1. Sn4SrTe5 (Immm): r2SCAN+rVV10 mean atomic volume 32.9 Å3/atom
2. AmMnO3 (Pnma): r2SCAN+U mean atomic volume 11.9 Å3/atom
3. Al3Ge3Sr (R-3): DFT-r2SCAN mean atomic volume 24.4 Å3/atom
4. BaPd6Ge4 (P-6m2): DFT-r2SCAN mean atomic volume 17.3 Å3/atom
5. Ca4BiAsI2 (P2/m): r2SCAN+rVV10 mean atomic volume 32.8 Å3/atom
6. Fe3Lu2Si5 (P4/mnc): DFT-r2SCAN mean atomic volume 13.9 Å3/atom
7. Al5Co6Si (Cmmm): DFT-r2SCAN mean atomic volume 11.2 Å3/atom
8. C22H24N4O4Zn (P-1): r2SCAN+rVV10 mean atomic volume 9.2 Å3/atom
9. I6InLiSr2 (R3): r2SCAN+rVV10 mean atomic volume 41.8 Å3/atom
10. Bi7Sb5 (Cm): r2SCAN+rVV10 mean atomic volume 33.6 Å3/atom
11. AuSbSe (Pm): DFT-r2SCAN mean atomic volume 24.0 Å3/atom
12. Al2BaO8Ti2 (P-3): DFT-r2SCAN mean atomic volume 16.4 Å3/atom
13. CdCu2F8 (I422): DFT-r2SCAN mean atomic volume 12.8 Å3/atom
14. F5MnSc (C2/c): r2SCAN+U mean atomic volume 14.2 Å3/atom
15. Cl6CrCu2 (P-1): r2SCAN+U+rVV10 mean atomic volume 20.5 Å3/atom
16. Au6CrIn (P4/mmm): DFT-r2SCAN mean atomic volume 17.8 Å3/atom
17. BaLaNi2Sb2 (P-3m1): r2SCAN+rVV10 mean atomic volume 25.6 Å3/atom
18. In2(BF4)F (Cm): r2SCAN+rVV10 mean atomic volume 16.2 Å3/atom
19. B4Ir3Ti (P6_3/m): DFT-r2SCAN mean atomic volume 10.5 Å3/atom
20. La2MnPd3Sn4 (P-4m2): DFT-r2SCAN mean atomic volume 23.0 Å3/atom
21. ClF6GeTl (P1): DFT-r2SCAN mean atomic volume 14.7 Å3/atom
22. CoNiScSi2 (I-4m2): DFT-r2SCAN mean atomic volume 13.7 Å3/atom
23. F6H3OP (P-1): r2SCAN+rVV10 mean atomic volume 9.1 Å3/atom
24. Ba2Cs3NpS6 (C2/m): r2SCAN+rVV10 mean atomic volume 33.5 Å3/atom